According to HSE06+D3, C5H4N2O3S2 (space group P-1, no. 2) (remark: doubtful) has a direction-averaged hole mass mh (harmonic mean) of 2.014 m_e.
At the HSE06+D3(BJ) level, NbOBrI2 (space group C2/m) (+1% biaxial strain in the (010) plane, other dimensions held) shows a calculated bandgap of 1.4 eV.
At the PBEsol level, NaAuTe (space group P63/mmc, no. 194) shows a formation energy per atom of -0.5 eV/atom.
At the PBEsol level, Hf2TiVO8 (space group Pmm2) shows a V/N of 12 Å³/atom.
According to r²SCAN, La2PdCuO6 (space group R-3, no. 148) (ε_biax = +2% in the (0001) plane) has a lattice constant a of 5.764 Å, a c-axis lattice parameter of 12.97 Å, a crystallographic density Dx of 7.260 g/cc, an average nearest-neighbor distance of 2.108 Å, a shortest Cu nearest-neighbour distance of 2.026 Å and a distance from copper to the furthest atom in its first coordination sphere of 2.026 Å.
According to optB86b-vdW, AgTi7 (space group Fm-3m, no. 225) (remark: doubtful: it includes the strain energy of another functional's geometry) has a formation energy per atom of 0.1 eV/atom.
According to PBEsol, LaSH (space group P-6m2, no. 187) (pressure: 3 GPa) has a direction-averaged hole mass mh (harmonic mean) of 0.400 m_e.
At the vdW-DF-cx level, In6PBi2Sb3 (space group Cm, no. 8) shows a density of states within about 0.4 eV of the Fermi energy of 0.101 states/eV per atom.
At the EAM (force field) level, TaAg3Al2 (space group P63/mmc, no. 194) (remark: doubtful: it relaxed to a cell whose proportions differ from the given one's by over 8%) shows a bulk modulus B0 of 91 GPa.
At the HSE06 level, Ba2ZnSeO6 (space group Fm-3m, no. 225) (uniaxial [001] strain of +1.2%) shows a V/N of 13 Å³/atom.
At the MACE-MPA-0 (machine-learned potential) level, PtCu5Ti4 (space group P3m1, no. 156) shows a lowest zone-center optical phonon frequency (negative if imaginary) of 28.09 cm^-1.
At the PBEsol level, NbMoPt6 (space group P4/mmm) (-1% biaxial strain in the (001) plane) shows a perpendicular strain ε⊥ along the (001) normal of 1.153 %.
Measurements on MgTiO3 (geikielite (hexagonal), R-3) find a refractive index of 2.19 (mean index). At the EV93 level, MgTiO3 (space group Cmcm, no. 63) shows an average high-frequency dielectric constant of 5.500 and a mean long-wavelength refractive index of 2.345.
At the HLE17 level, ZrMnPt2 (space group I-4m2, no. 119) (up-up-down spin configuration) shows a density of states within about 0.4 eV of the Fermi energy of 0.609 states/eV per atom, a spin polarization around the Fermi energy of -14.07 % and a maximum local spin moment of 4.049 Bohr magnetons.
At the HSE06 level, Fe3CoSi4 (space group R3, no. 146) shows a calculated bandgap of 0.0 eV.
According to LDA, ZrRuCo4 (space group F-43m, no. 216) has a calculated bandgap of 0.0 eV.